Calculated properties

- O vacancy with added H near the interface of monoclinic HfO2(001) on amorphous SiO2, 2.0 Å into the amorphous SiO2 from interface 1: TASK (remark: one site in one model; the passivant doesn't stay bonded at the defect; includes a wider rearrangement of the stack; the same calculation in HSE06 missed its lab check) +3/+1 transition energy with respect to the valence-band top of monoclinic HfO2 1.95 eV